First-principles data

Crystal  Space group  Method  Share of the lattice thermal conductivity that is tunnelling between modes at 300 K by the Boltzmann equation in r2SCAN [%]  Ratio of the lattice thermal conductivity in r2SCAN at 300 K in the best direction to that in the worst  Lattice thermal conductivity in r2SCAN at 300 K in the worst direction [W/(m K)]  Mean width of the phonons, as a share of their frequency, in r2SCAN at 300 K [%]  Mean lattice thermal conductivity at 300 K by the Boltzmann equation in r2SCAN [W/(m K)]
LaAsP₄  P2₁/m, #11  Boltzmann equation in r²SCAN  2.14  2.47  2.23  1.2  4.19